| formula | symmetry | system | method | remark | result | observed |
|---|---|---|---|---|---|---|
| cubic Sc3BSn | Pm-3m | on the lattice of Sc3BPb | MACE-MPA-0 (machine-learned potential) | - | bulk modulus 57 GPa | - |
| zincblende aluminium nitride | - | -1% biaxial strain in the (111) plane | PBE0 | - | calculated band gap Eg 5.27 eV | unstrained AlN (zincblende, F-43m): band gap = 5.34 eV |
| AuCuSn2 | P3m1 | -2.4% biaxial strain in the (0001) plane | DFT-PBE | - | DOS within ~0.4 eV of EF 0.344 states/eV per atom; average of the two in-plane principal stresses (tension taken as positive) -3.716 GPa | - |
| hexagonal Fe3Ge2 | P-6m2 | - | DFT (LDA) | - | bulk modulus 176 GPa | - |
| monoclinic YGaIn2N4 | Pm | -1% uniaxial strain along [001] | DFT-PBEsol | - | mean atomic volume 14.8 Å³ per atom | - |
| cubic CoFe12Eu | Fm-3c | - | PBE+U | - | mean atomic volume 13.7 Å³ per atom | - |
| NbSn3Se8 | Cmmm | at 1 GPa | DFT-PBE | doubtful: the cells may differ in a second way, such as a distortion that only some of them made, so their differences needn't come from the stated change | mean atomic volume 26.5 Å³ per atom | - |
| GaInS2 | - | 2D sheet | DFT-PBE | doubtful | direction-averaged hole mass mh (harmonic mean) 3.374 m0 | - |
| tetragonal NbHfO4 | P-4m2 | +2% uniaxial strain along [001], other dimensions held | PET-OMat-S (machine-learned potential) | - | ΔE vs. the undeformed cell 3.108 meV atom⁻¹; axial stress under uniaxial loading (tensile positive) 4.346 GPa | - |
| cubic barium metastannate | Pm-3m | +1% uniaxial strain along [111], other dimensions held | CHGNet 0.3.0 (machine-learned potential) | - | ΔE vs. the undeformed cell 0.803 meV atom⁻¹; axial stress under uniaxial loading (tensile positive) 1.741 GPa | - |
| rhombohedral Cd6As3P | R-3m | - | DFT-PBEsol | - | D_calc 6.256 g/cm3; ⟨dNN⟩ 2.675 Å; unit cell dimension a 8.789 Å; length of lattice vector c 11.07 Å; average P-site bond length (6 nearest neighbors) 2.654 Å | - |
| tetragonal Ga4P2AsSb | P-42m | - | DFT (LDA) | without LO-TO splitting | highest-frequency Γ mode without LO–TO splitting 342 1/cm | - |
| AuGaSeTe | P3m1 | at 2 GPa | DFT-PBE | - | unit cell dimension a 4.311 Å; length of lattice vector c 6.910 Å; D_calc 7.066 g/cm3; ⟨dNN⟩ 2.520 Å; average Ga-site bond length (4 nearest neighbors) 2.657 Å | - |
| orthorhombic Si2GeO6 | C222 | -0.8% biaxial strain in the (001) plane | DFT-PBE | - | first-shell Ge bond distance (max.) 1.742 Å; strain along the (001) plane normal 0.982 % | - |
| monoclinic Hg3SnSe3Te | Pm | - | DFT (LDA) | doubtful: it includes the strain energy of another functional's geometry | E_f -0.10 eV atom⁻¹ | - |
| tetragonal HgZnI4 | P-4m2 | - | SCAN | - | calculated band gap Eg 1.80 eV | - |